DFT results

When Br1 Cu2 Te1 (No. 99) is calculated with isotropic Eliashberg theory in r2SCAN, the superconducting transition temperature from isotropic Eliashberg theory is 0.3 K.
We ran a model fitted to full electron-phonon transport (PBEsol, on bands fitted to HSE06's) on Al2 As1 Sb1 (No. 115) and found that its maximum n-type power factor is 16 μW/(cm K²).
When O8 Sc1 Se2 V1 (No. 14) (element: Li) is calculated with HSE06, the mean binding energy of lithium atoms in the host's interstices is 2.76 eV, the average lithium insertion voltage is 2.76 V, the volumetric swelling on lithium uptake is 1.4 % and the calculated Eg (Li-filled) is 3.38 eV.
When the Pb2 Se3 (01-12) surface (No. 164) is calculated with r2SCAN+rVV10, the vacuum work function is 4.82 eV.
We ran r2SCAN+rVV10 on Bi1 Sc5 Se4 (No. 71) and found that its magnetic moment is 0.00 Bohr magnetons per atom.
When the Ag2 Hg1 Se2 Si1 Te2 (001) surface (No. 5) is calculated with r²SCAN, the specific surface energy is 0.24 J m⁻².
When Sb1 Sc2 Te1 (No. 194) is calculated with r²SCAN, the phonon-limited resistivity at 300 K along the most conductive direction (r2SCAN) is 26.97 μΩ·cm.
When Ga1 In1 Te3 (No. 9) is calculated with PBEsol, the D_calc is 5.75 g/cm3 and the energy above the convex hull of competing phases is 3 meV atom⁻¹.
When Mg1 S4 Zn3 (No. 215) is calculated with r²SCAN, the D_calc is 3.57 g/cm3, the energy above the convex hull of competing phases is 18 meV atom⁻¹ and the cohesive energy (E_coh) is 3.37 eV per atom.
When the Ag2 Ge1 Mg1 Te4 (110) surface (No. 82) is calculated with r²SCAN, the specific surface energy is 0.40 J m⁻².
We ran HSE06 on spinel Lu2CdSe4 and found that its calculated band gap is 1.51 eV.
When F11 Li4 O1 V3 (No. 1) is calculated with r2SCAN+U, the bulk modulus K is 67 GPa.
When SrPd6Sn4 (P-6m2) is calculated with PBEsol, the G-modulus is 24 GPa and the Young's modulus (Y) is 69 GPa.
When Ca3 Pd4 Sc1 (No. 123) is calculated with phonons alone in r2SCAN, at 300 K, the r2SCAN electron mean free path at 300 K, including any spin-orbit correction is 15.6 nm and the ρph(300 K) from r2SCAN with any SOC correction is 10.69 μΩ·cm.
When C2 Si1 V5 (No. 71) is calculated with r²SCAN, the G-modulus is 109 GPa and the Young's modulus (Y) is 284 GPa.
When the CaCu5-type YCo5 (10-10) surface is calculated with r²SCAN, the specific surface energy is 1.88 J m⁻².